Simulation summary

crystal; system; functional; remark; result
pyrrole adsorbed on bare RuO2(110); molecular adsorption, coverage 0.85 nm⁻²; rev-vdW-DF2; -; shortest bond from adsorbate C to surface O 1.39 Å
acetylacetone (enol) adsorbed on Ir(111), with a quarter layer of O in fcc hollows (2×2); molecular adsorption, coverage 0.98 nm⁻²; rev-vdW-DF2; a bond of the surface opens; shortest bond from adsorbate C to surface O 1.36 Å
CF adsorbed on the hydroxylated (0001) surface of α-Al₂O₃, with 15.3 bridging OH groups per nm²; molecular adsorption, coverage 0.73 nm⁻²; r2SCAN+rVV10; -; "shortest bond from adsorbate C to surface O 1.55 Å; maximum change in C–F bond length upon adsorption 0.111 Å"